At the r²SCAN with HSE06 band edges level, substitutional Ta on the Ga site in beta-Ga2O3 (on the 4i site with 6 O neighbours at a mean 2.00 Å, in the growth that favours it most, with chemical potentials relative to the elements of -2.49 eV for Ta and -0.17 eV for Ga) (remark: a lower state may be missing; not checked against measurements) shows a formation energy E_f of the defect with charge +2 for a Fermi level at the top of the valence band of -5.63 eV and a formation energy for EF in the middle of the band gap of -1.43 eV.
At the optB88-vdW//r²SCAN+rVV10 level, the reaction EtOH → OEt* + H* (by O-H scission; EtOH = ethanol) on hydroxylated m-ZrO2(-111) surface (4.5 bridging OH/nm²) (1.33 nm² cell) (remark: r2SCAN+rVV10 missed its lab check on barriers; a lower path may exist) shows a TS energy relative to separated reactants of -0.82 eV.
According to transition-state theory on r²SCAN+rVV10, the reaction Mo(C6H6)* + H2 → MoH(C6H6·H)* on amorphous Si3N4 with 4.3 NH2 and 4.3 NH per nm², carrying the product of Mo(C6H6)2 → Mo(C6H6)* + C6H6 (1.16 nm² cell, gas at 10 Pa) (remark: not checked against measurements; a lower path may exist; includes a rearrangement of the surface; its edge-sharing tetrahedra may be unusually reactive; one patch of a glass that a learned potential made; the adsorbed molecule has a nearly broken bond; the precursor's own reaction is doubtful; the slab has a lower form; with estimated vibrations) has an Arrhenius activation energy of the surface reaction starting from the adsorbed state at 250 °C of 0.89 eV, a log10(ν / s⁻¹) of the reaction out of the adsorbed state at 250 °C of 12.7, a lg(k/s⁻¹) for the reaction starting from the adsorbed state, 250 °C of 4.1 and a log10(r_fwd / s⁻¹) per site at 250 °C, reverse reaction neglected of -5.1.
According to r²SCAN + spin-orbit coupling, rhombohedral Bi2Ge3Te6 (space group R3m, #160) (r2SCAN structure) (remark: without dispersion, so weakly bound layers or chains may lie too far apart; its Fermi surface is small, so slight doping could change this greatly; it has a gap, or nearly one, in some functional, so may be no metal) has a Fermi velocity averaged over the Fermi surface of 2.93 ×10⁵ m/s.
According to HSE06-D3(BJ)//r²SCAN+rVV10, the reaction CF3COOH → O2CCF3* + H* (opening one of the surface's Si-O bonds) on methylated amorphous SiO2 with 2.8 Si-CH3/nm² and 1.4 OH/nm² (model of SiOCH) (1.45 nm² cell) (remark: r2SCAN+rVV10 missed its lab check on barriers; one patch of a glass that a learned potential made; the slab may have a lower form) has a transition-state energy relative to the adsorbed state of 1.67 eV and a TS energy relative to separated reactants of 0.87 eV.
According to ωB97X-D3(BJ), the transition state of the gas-phase oxygen transfer CoCp(CO) + N2O → CoOCp(CO) + N2 (triplet path, step 1 of 2) has an integrated spin density on the atoms of reactant 1 of 1.16.
According to r²SCAN+rVV10, charge-compensated Y/Sc co-doped polar orthorhombic ZrO2 (Pca2_1) with Y on 3.12% and Sc on 3.12% of cation sites and vacancies on 1.56% of O sites (stress-free, one quasi-random Zr30YScO63 cell, uniform polarization reversal with oxygen crossing the cation planes, through Pbcm) has a mean anion displacement between the two polarization states, relative to the cations of 0.713 angstrom and a Z* of an anion averaged over its travel of -2.01 e.
At the HSE06 on r²SCAN+rVV10 geometries level, anatase TiO2:Be,W (1 Be and 1 W at Ti sites, 8-formula-unit cell) (lowest arrangement found, stress-free) (remark: the same calculation in r2SCAN+rVV10 missed its lab check; the rutile cell is partly reconstructed; these methods wrongly put other TiO2 phases below rutile) shows an E_rel (rutile reference) of -43.7 meV per formula unit.